Task: estimate the r²SCAN+U result for MnH2P2O7 [C2/c].
Answer: largest spin moment within a sphere 4.21 μB and best other order less best altermagnet -0.3 meV per magnetic atom

Task: estimate the DFT (r2SCAN) result for LaFePdSi2 [I-4m2].
Answer: largest spin moment within a sphere 2.71 μB

Task: estimate the r²SCAN+rVV10 result for C₁₀H₈CoN₆O₄S₂ [P1̄].
Answer: largest spin moment within a sphere 2.48 μB

Q: What does r²SCAN+rVV10 give for VSeI [I-4m2]?
A: The largest spin moment within a sphere is 1.86 μB and the best other order less best altermagnet is -20 meV per magnetic atom.

Task: estimate the DFT (r2SCAN) result for InMn₂C [P6₃/mmc].
Answer: largest spin moment within a sphere 2.45 μB, mean spin splitting in the top 1 eV of filled states 0.018 eV, mean spin splitting in the bottom 1 eV of empty states 0.026 eV, largest spin polarisation of a current 0.0 % and best other order less best altermagnet 14 meV per magnetic atom

Q: What does DFT (r2SCAN) give for Ta4Nb3Co6 [R-3m]?
A: The largest spin moment within a sphere is 1.05 μB and the best other order less best altermagnet is -0.1 meV per magnetic atom.

Q: What does r²SCAN+U give for Ca2TiWO6 [P21/c]?
A: The largest spin moment within a sphere is 0.85 μB and the best other order less best altermagnet is -22 meV per magnetic atom.

Task: estimate the r²SCAN+U result for MoLaSr₂O₆ [C2/m].
Answer: largest spin moment within a sphere 0.53 μB

Q: What does DFT (r2SCAN) give for CeCd3 [Fm-3m]?
A: The largest spin moment within a sphere is 1.05 μB.

Q: What does r²SCAN+rVV10 give for MnNa₂KS₄ [I4̄2m]?
A: The largest spin moment within a sphere is 1.89 μB.

Task: estimate the r²SCAN+U result for vanadium dioxide [Imm2].
Answer: largest spin moment within a sphere 1.17 μB and best other order less best altermagnet -318 meV per magnetic atom

Q: What does DFT (r2SCAN) give for SnLa₁₂Ge₅ [Immm]?
A: The largest spin moment within a sphere is 0.25 μB.

Task: estimate the r²SCAN+U+rVV10 result for Rb2InTiI6 [P-1].
Answer: largest spin moment within a sphere 0.99 μB

Q: What does DFT (r2SCAN) give for Ga₃MgSc₅ [P6₃/mcm]?
A: The largest spin moment within a sphere is 0.35 μB.

Task: estimate the r²SCAN+U result for Ti₂Sr₂O₅ [Cmmm].
Answer: largest spin moment within a sphere 0.45 μB

Q: What does r²SCAN+U give for CoRb₂O₃ [Cmce]?
A: The largest spin moment within a sphere is 2.85 μB and the best other order less best altermagnet is -0.7 meV per magnetic atom.

Q: What does DFT (r2SCAN) give for OsScBa₂O₆ [Fm3̄m]?
A: The largest spin moment within a sphere is 1.31 μB.

Q: What does DFT (r2SCAN) give for In₅Fe₂Nb₄ [P2/m]?
A: The largest spin moment within a sphere is 2.02 μB.

Task: estimate the r²SCAN+rVV10 result for PuBi₃K₃S₈ [R3̄m].
Answer: largest spin moment within a sphere 4.05 μB

Q: What does r²SCAN+rVV10 give for Ti₂AgTe₄ [P1̄]?
A: The largest spin moment within a sphere is 0.52 μB.

Q: What does DFT (r2SCAN) give for AgZnSe₂O₈ [C2/m]?
A: The largest spin moment within a sphere is 0.47 μB.

Q: What does DFT (r2SCAN) give for Fe₂Ba₂N₃ [Cmce]?
A: The largest spin moment within a sphere is 2.17 μB and the best other order less best altermagnet is -101 meV per magnetic atom.

Task: estimate the DFT (r2SCAN) result for Ga₂Ir₃Fe₃ [Pmmm].
Answer: largest spin moment within a sphere 3.23 μB

Q: What does r²SCAN+U+rVV10 give for Na₂Mn₂(C₂O₄)(SO₃)₂·2H₂O [C2/c]?
A: The largest spin moment within a sphere is 4.25 μB and the best other order less best altermagnet is -0.6 meV per magnetic atom.